| crystal | space group | system | lab value | method | result |
|---|---|---|---|---|---|
| RbZn₃GaS₅ | C2/c, monoclinic | sulfur-site phosphorus (P_S) | - | DFT-r2SCAN | RT width of the acceptor PL band 0.36 eV |
| GeS₂ | I4̄2d, tetragonal | - | GeS2 (amorphous): optical gap 3.15 eV | DD-RSH-CAM with spin-orbit coupling | theoretical energy gap 7.89 eV |